First-principles data

| crystal | symmetry | functional | result |
|---|---|---|---|
| Ca2AuZnN | P21/m | r²SCAN | number of electrons in occupied 5d states per Au atom 9.8; barycentre of the filled part of the Au 5d band referenced to the Fermi energy -4.67 eV; number of electrons in occupied 3d states per Zn atom 10; barycentre of the filled part of the Zn 3d band referenced to the Fermi energy -7.47 eV; number of electrons in occupied 2p states per N atom 4.9; barycentre of the filled part of the N 2p band referenced to the Fermi energy -2.46 eV |
| Co2NiP | I-4 | r²SCAN | orbital-resolved DOS at EF for Co 3d (eV⁻¹ per Co atom) 0.59; orbital-resolved DOS at EF for Ni 3d (eV⁻¹ per Ni atom) 0.35; orbital-resolved DOS at EF for P 3p (eV⁻¹ per P atom) 0.13 |